Simulation summary

At the DFT-PBE level, a (100) slab of MnP-type NiSi (space group Pnma) (5.2 Å film) shows a mean density of states in a window of roughly ±0.2 eV centred on EF of 0.729 states/eV per atom. According to DFT-PBE, the (010) surface of TiPtSi2 (space group Pmc21) (9.4 Å film) has an E_vac − EF of 4.76 eV. At the PBE+D3(BJ) level, an isolated sheet of SiSSe (space group P3m1) (2 layers) (remark: doubtful) shows a conduction band minimum below the vacuum level of 5.48 eV. According to HSE06@PBE, an isolated sheet of PbBr₂ (lead bromide) (space group R-3m) (2 layers) has an ionisation energy of 7.53 eV. According to DFT (LDA), a (11-20) slab of intermetallic Au₂AgSn (space group P-6m2) (4.2 Å film) has a specific surface energy of 0.92 J/m². According to DFT-PBEsol, ScAlO3 (space group C2/m) has an average electron effective mass of 1.31 m_0. According to DFT-PBEsol, a (10-10) slab of anti-NiAs-type NbN (5.1 Å film) has an E_vac − EF of 3.61 eV. In the lab, NbN (phase not stated) shows a work function of 3.92 eV. At the DFT-PBE level, a (110) slab of intermetallic RuFe₂Ni (space group P4/mmm) (8.4 Å film) shows a total magnetic moment per atom of 1.35 μ_B/atom.